Calculated properties

When the reaction Si-Si + HF → Si-F + H-Si of one molecule with one Si-Si bond in hydrogenated amorphous silicon carbide (SiC:H) with 42% H (modelled as Si40C44H60) (at one 2.49 Å bond picked for a low product, with the attacked Si bonded to 1 H, 2 C and 1 Si, and the leaving Si to 3 C and 1 Si at angles of 98°, 107° and 135° to the bond, in the product) is calculated with r2SCAN+rVV10 (remark: the glass is a bond-switching model), the Bader charge of the attacked Si is 2.89 e, the Bader charge of the leaving Si is 2.69 e, the Bader charge of the molecule's F is -0.88 e and the Bader charge of the transferred H is -0.68 e.
When the reaction Si-Si + HF → Si-F + H-Si of one molecule with one Si-Si bond in a-Si:H with C_H = 10 at.% (simulation cell: H12Si108) (at one 2.43 Å bond picked for a low product, with the attacked Si bonded to 4 Si, and the leaving Si to 4 Si at angles of 62°, 91° and 119° to the bond, before the molecule comes) is calculated with r2SCAN+rVV10 (remark: a learned potential made the glass), the Bader charge of the attacked Si is -0.12 e and the Bader charge of the leaving Si is -0.11 e.
When the reaction Si-N + HCl → Si-Cl + H-N of one molecule with one Si-N bond in glassy Si3N4 (at one 1.66 Å bond picked for a low product, with the attacked Si bonded to 4 N, and the leaving N to 3 Si at angles of 113° and 121° to the bond, before the molecule comes) is calculated with r2SCAN+rVV10 (remark: a learned potential made the glass), the Bader charge of the attacked Si is 3.05 e and the Bader charge of the leaving N is -2.33 e.
We ran r2SCAN+rVV10 on the reaction Si-C + H2O → Si-OH + H-C of one molecule with one Si-C bond in a-SiCN:H with 21 at.% H (modeled as Si46N32C26H28) (at one 1.92 Å bond picked as typical, with the attacked Si bonded to 1 H, 1 N and 2 C, and the leaving C to 4 Si at angles of 97°, 111° and 119° to the bond, in the product) (remark: the glass is a bond-switching model) and found that its Bader charge of the attacked Si is 2.97 e, its Bader charge of the leaving C is -2.20 e, its Bader charge of the molecule's O is -1.52 e and its Bader charge of the transferred H is 0.12 e.
We ran r2SCAN+rVV10 on the reaction Si-N + HF → Si-F + H-N of one molecule with one Si-N bond in glassy Si2N2O (at one 1.75 Å bond picked for a low transition state, with the attacked Si bonded to 4 N, and the leaving N to 3 Si at angles of 115° and 154° to the bond, in the product) (remark: a learned potential made the glass; the attacked bond doesn't fully break) and found that its Bader charge of the attacked Si is 3.12 e, its Bader charge of the leaving N is -2.02 e, its Bader charge of the molecule's F is -0.87 e and its Bader charge of the transferred H is 0.50 e.
We ran r2SCAN+rVV10 on the reaction Si-C + CH3OH → Si-OCH3 + H-C of one molecule with one Si-C bond in a-SiCN:H with 39 at.% H (modeled as Si36N22C28H54) (at one 1.92 Å bond picked for a low transition state, with the attacked Si bonded to 2 N and 2 C, and the leaving C to 1 H and 3 Si at angles of 93°, 102° and 146° to the bond, at the transition state) (remark: the glass is a bond-switching model) and found that its Bader charge of the attacked Si is 2.90 e, its Bader charge of the leaving C is -1.99 e, its Bader charge of the molecule's O is -1.31 e and its Bader charge of the transferred H is 0.56 e.
We ran r2SCAN+rVV10 on the reaction Si-O + HF → Si-F + H-O of one molecule with one Si-O bond in BSG (Si30B8O72, B:Si = 4:15) (at one 1.62 Å bond picked for a low transition state, with the attacked Si bonded to 4 O, and the leaving O to 2 Si at an angle of 130° to the bond, at the transition state) (remark: the glass is a bond-switching model; the attacked bond doesn't fully break) and found that its Bader charge of the attacked Si is 3.26 e, its Bader charge of the leaving O is -1.58 e, its Bader charge of the molecule's F is -0.81 e and its Bader charge of the transferred H is 0.69 e.
We ran r2SCAN+rVV10 on the reaction Si-O + HBr → Si-Br + H-O of one molecule with one Si-O bond in amorphous carbon-doped silicon oxide (SiCOH) with a methyl/Si molar ratio of unity (represented by Si22C22O33H66) (at one 1.64 Å bond picked for a low transition state, with the attacked Si bonded to O at 1.62, O at 1.64, O at 1.65 and C at 1.84 Å, and the leaving O to 2 Si at an angle of 127° to the bond, in the product) (remark: the glass is a bond-switching model) and found that its Bader charge of the attacked Si is 3.02 e, its Bader charge of the leaving O is -1.47 e, its Bader charge of the molecule's Br is -0.70 e and its Bader charge of the transferred H is 0.63 e.
We ran r2SCAN+rVV10 on the reaction Si-H + HBr → Si-Br + H2 of one molecule with one Si-H bond in Si44N62H26 supercell representing amorphous SiN:H with 20 at% H (at one 1.48 Å bond picked as typical, with the attacked Si bonded to 2 H and 2 N, and the leaving H to 1 Si, with the molecule beside it, before it reacts) (remark: the glass is a bond-switching model) and found that its Bader charge of the attacked Si is 2.89 e, its Bader charge of the leaving H is -0.62 e, its Bader charge of the molecule's Br is -0.28 e and its Bader charge of the transferred H is 0.21 e.
We ran r2SCAN+rVV10 on the reaction Si-O + HF → Si-F + H-O of one molecule with one Si-O bond in bond-switch-generated a-SiO2 of normal density (at one 1.64 Å bond picked for a low product, with the attacked Si bonded to 4 O, and the leaving O to 2 Si at an angle of 143° to the bond, in the product) (remark: the glass is a bond-switching model) and found that its Bader charge of the attacked Si is 3.26 e, its Bader charge of the leaving O is -1.49 e, its Bader charge of the molecule's F is -0.85 e and its Bader charge of the transferred H is 0.69 e.
When the reaction Si-C + HF → Si-F + H-C of one molecule with one Si-C bond in a-SiOCN (11 at.% H, Si40O40N18C10H14 supercell) (at one 1.98 Å bond picked for a low transition state, with the attacked Si bonded to 2 O, 1 N and 1 C, and the leaving C to 2 H and 2 Si at angles of 97°, 109° and 140° to the bond, at the transition state) is calculated with r2SCAN+rVV10 (remark: the glass is a bond-switching model), the Bader charge of the attacked Si is 3.05 e, the Bader charge of the leaving C is -1.27 e, the Bader charge of the molecule's F is -0.82 e and the Bader charge of the transferred H is 0.64 e.
When the reaction Si-CH3 + HF → Si-F + CH4 of one molecule with one Si-CH3 bond in porous low-k organosilicate glass (SiCOH) with two methyl groups per three Si atoms (simulated as Si27C18O45H54) (at one 1.84 Å bond picked for a low transition state, with the attacked Si bonded to O at 1.62, O at 1.62, O at 1.63 and C at 1.84 Å, and the leaving C to H at 1.09, H at 1.10, H at 1.10 and Si at 1.84 Å at angles of 110°, 111° and 111° to the bond, with the molecule beside it, before it reacts) is calculated with r2SCAN+rVV10 (remark: the glass is a bond-switching model), the Bader charge of the attacked Si is 3.15 e, the Bader charge of the leaving C is -0.81 e, the Bader charge of the molecule's F is -0.81 e and the Bader charge of the transferred H is 0.76 e.